Calculated properties

crystal; space group; theory; calculated band gap [eV]
Rh4P4Se3S; R3, rhombohedral; HSE06 hybrid DFT; 1.98